Simulation summary

amorphous Ga-Zn oxide (Ga:Zn = 1:1), Ga atom (bonded to 4 O; 3.78 Å from the defect) at an O vacancy (charge 0; the missing O was bonded to 1 Ga and 3 Zn; nearest metals Zn at 1.5 Å, Zn at 1.6 Å, Zn at 1.9 Å, Ga at 1.9 Å and Zn at 3.7 Å) | r²SCAN (remark: such values missed their lab check; a learned potential made the glass) | quadrupole coupling C_Q of ⁷¹Ga -12.6 MHz | field-gradient asymmetry η 0.60
Sn-doped tetragonal ZrO2 (P42/nmc) with 6.25% of the cation sites substituted, in-plane cell vectors of the polar phase's (111) plane scaled by +2% biaxial strain, own orientation of lowest energy, one special quasi-random Zr30Sn2O64 cell | r²SCAN+rVV10 (remark: this method missed its lab check; the tetragonal cell is distorted, and is tetragonal only on average) | energy relative to the polar Pca21 film 12.0 meV per formula unit
monoclinic ZrO2, nitrogen at the oxygen position neighboring magnesium at the zirconium position, charge +3, at a 3-fold site of O, C1 symmetry, local vibrational mode: the highest of 3 | PBEsol at r²SCAN's lattice (remark: its lab check passed, but had no case like this) | harmonic wavenumber 1258 cm-1
CuAu-ordered GaAlAs2 (space group P-4m2), interstitial B, an ordered alloy | r²SCAN | Bader charge of the B atom (defect charge 0) -0.58 e
α-cristobalite SiO2(101) with a single-silanol density of 4.9 nm⁻², band of the O-H stretch of weakly hydrogen-bonded OH bonded to Si (the highest in wavenumber of 3 such; 2 modes per cell) at the reacting site after the step Zr-O-H* + HfCl4 → Zr-O-HfCl3* + HCl (earlier: ZrCl4 binds at O-H and loses Cl as HCl, then H2O replaces the grafted group's Cl with OH, releasing HCl (three times)), cell area 1.6 nm² | GGA-PBEsol (remark: not checked against measurements; the product may have lower forms) | infrared intensity (per cell, field normal to the surface) 20 km/mol
conversion of H2O* + O* into 2 OH* on the Ir(100) slab | r²SCAN+rVV10//rev-vdW-DF2 (remark: not checked against measurements) | reaction energy (each species adsorbed separately) -0.59 eV
amorphous In-Zn oxide (In:Zn = 1:2), O atom (bonded to 1 In and 3 Zn; 2.26 Å from the defect) at an O vacancy (charge +2; the missing O was bonded to 2 In and 2 Zn; nearest metals In at 2.4 Å, Zn at 2.5 Å, Zn at 2.7 Å, In at 2.8 Å and Zn at 2.9 Å) | r²SCAN (remark: such values missed their lab check; a learned potential made the glass; includes a lasting rearrangement of the glass) | quadrupole coupling C_Q of ¹⁷O -1.84 MHz | field-gradient asymmetry η 0.40
a-InGaO (In:Ga = 1:2), Ga atom (with a share of the trapped electrons; neighbours O at 1.78, 1.93 and 1.94 Å; nearest metal Ga at 2.39 Å; 2.5 Å from the defect) at an O vacancy holding one H (charge -1; as H on metal; the missing O was bonded to 3 Ga; nearest metals Ga at 1.9 Å, Ga at 2.2 Å, Ga at 2.5 Å, Ga at 2.5 Å and Ga at 2.9 Å) | r²SCAN ΔSCF (remark: not checked against measurements; a learned potential made the glass; metals trap two of the electrons, and in HSE06 such forms are almost never as stable as charge +1; includes a lasting rearrangement of the glass; without the cell's charged background, about 0.2 eV higher per unit of positive charge) | core-level Ga 2p binding-energy shift (relative to its element's mean in the defect-free film) -0.83 eV
gaseous Ir(SiH3)(CO)4, name: tetracarbonyl(silyl)iridium | G0W0@ωB97X-D3(BJ)//ωB97X-D3(BJ) (remark: not checked against measurements) | binding energy of occupied level 1 (counted from the highest, with levels of like energy grouped) 9.1 eV | binding energy of occupied level 2 (counted from the highest, with levels of like energy grouped) 10.3 eV | binding energy of occupied level 3 (counted from the highest, with levels of like energy grouped) 11.0 eV | binding energy of occupied level 4 (counted from the highest, with levels of like energy grouped) 12.4 eV | binding energy of occupied level 5 (counted from the highest, with levels of like energy grouped) 16.1 eV | binding energy of occupied level 6 (counted from the highest, with levels of like energy grouped) 16.4 eV
amorphous In-Ga-Zn oxide (In:Ga:Zn = 1:4:1), metal atom (of those within 4 Å) whose 1s level changes most at an O vacancy (charge +2) | HSE06 on r²SCAN geometries (remark: such values missed their lab check; a learned potential made the glass; most sites include a lasting rearrangement of the glass) | size of the quadrupole coupling C_Q of ⁶⁷Zn (mean over 8 sites where that is Zn) 34.8 MHz | size of the quadrupole coupling C_Q of ⁶⁷Zn (lowest of 8 sites where that is Zn) 11.2 MHz | size of the quadrupole coupling C_Q of ⁶⁷Zn (highest of 8 sites where that is Zn) 50.6 MHz | scatter (1σ) of the size of the quadrupole coupling C_Q of ⁶⁷Zn (over 8 sites where that is Zn) 14.4 MHz | size of the quadrupole coupling C_Q of ⁷¹Ga (mean over 21 sites where that is Ga) 25.6 MHz | size of the quadrupole coupling C_Q of ⁷¹Ga (lowest of 21 sites where that is Ga) 5.7 MHz
amorphous InGaZnO_x (In/Ga/Zn molar ratio 2/3/1), O atom (bonded to 2 In and 1 Ga; 3.70 Å from the defect) at an O vacancy with one H 2.5 Å away (charge -1; as H on metal; the missing O was bonded to 2 Ga and 1 Zn; the metals nearest to the vacant site are Ga at 1.4 Å, Zn at 1.6 Å, Ga at 2.9 Å, Ga at 3.4 Å and Zn at 3.4 Å) | HSE06 on r²SCAN geometries (remark: such values missed their lab check; a learned potential made the glass; metals trap two of the electrons, and in HSE06 such forms are almost never as stable as charge +1) | quadrupole coupling C_Q of ¹⁷O 5.42 MHz
Mo (space group Im-3m, cubic), Ir randomly substituted for Mo, mean over directions with stationary atoms, 12.0 defects for every 100 sites of the host lattice | PBEsol + Kubo-Greenwood | residual resistivity 39.6 μΩ cm | residual resistivity per defect concentration 3.3 μΩ cm per % of sites